crystal, functional, remark, Schottky barrier to the conduction band [eV], Schottky barrier to the valence band [eV]
Im-3m Mo(110) on Pm-3m BaSnO3(100), r2SCAN+rVV10 with HSE06 band edges, this method failed a lab check: a barrier's change between two metals on one substrate, -0.563, 3.15